Simulation summary

Task: estimate the r2SCAN result for trigonal Fr₃La(PO₄)₂ in No. 164.
Answer: nearest neighbours (P–O) 1.52 Å, nearest neighbours (La–O) 2.41 Å and nearest neighbours (Fr–O) 3.01 Å

Task: estimate the r2SCAN result for tetragonal Pd₃AuZn₄ in No. 123.
Answer: elastic constant (C11) 198 GPa, elastic constant (C12) 122 GPa, elastic constant (C13) 143 GPa, elastic constant (C33) 163 GPa, elastic constant (C44) 70.2 GPa and elastic constant (C66) 53.9 GPa

Task: estimate the r2SCAN result for tetragonal TaRh₄Zn₃ in No. 123.
Answer: states at the Fermi level 0.20 per eV per atom

Task: estimate the r2SCAN+U result for monoclinic TlMnCrO₆ in No. 5.
Answer: electrons per atom (filled shells, Tl 6s) 0.8, band centre from the valence band top (filled shells, Tl 6s) -5.95 eV, electrons per atom (filled shells, Tl 6p) 0.6, band centre from the valence band top (filled shells, Tl 6p) -4.09 eV, electrons per atom (filled shells, Mn 3d) 4.8 and band centre from the valence band top (filled shells, Mn 3d) -4.24 eV

Q: What does r2SCAN give for tetragonal ScPd₆Bi in No. 123?
A: The bulk modulus is 151 GPa.

Task: estimate the r2SCAN result for tetragonal Ta₅Sn₂Si in No. 140.
Answer: calculated band gap with spin-orbit coupling 0.00 eV

Q: What does r2SCAN+rVV10 give for triclinic C₁₂H₈CoN₈ in No. 2?
A: The elastic constant (C45) is 3.9 GPa, the elastic constant (C46) is -0.3 GPa and the elastic constant (C56) is -0.1 GPa.

Q: What does r2SCAN+rVV10 shifted to the HSE06 gap give for monoclinic C₁₂H₁₂N₄O₈P₂Zn₂ in No. 14?
A: The refractive index at long wavelengths is 1.76, the electronic permittivity is 3.11, the refractive index at 589 nm is 1.80, the birefringence at long wavelengths is 0.296, the birefringence at 589 nm is 0.338 and the Abbe number is 25.

Task: estimate the HSE06 result for monoclinic InPaI₆ in No. 12.
Answer: calculated least direct gap 1.80 eV, calculated band gap with spin-orbit coupling 1.53 eV and calculated least direct gap with spin-orbit coupling 1.63 eV

Q: What does r2SCAN+rVV10 give for rhombohedral Ti₂PTe₂ in No. 166?
A: The resistivity times mean free path along worst axis is 88.8 ×10⁻¹⁶ Ω m².

Task: estimate the r2SCAN result for BaIr3Si7 in R-3c.
Answer: mean Bader basin volume (Ba) 19.5 Å³, mean Bader basin volume (Ir) 21.4 Å³ and mean Bader basin volume (Si) 13.4 Å³

Q: What does r2SCAN give for tetragonal Hf₅TaRu₄ in No. 123?
A: The interband ε2 (0.5 eV) is 45, the interband ε2 (0.75 eV) is 34, the interband ε2 (1 eV) is 30, the interband ε2 (1.25 eV) is 31, the interband ε2 (1.5 eV) is 25 and the interband ε2 (2 eV) is 23.